Computed values

HSE06+D3 predicts that a sheet of monoclinic SbS2 (C2/m) (1 monolayer) has an ionization energy of 5.23 eV.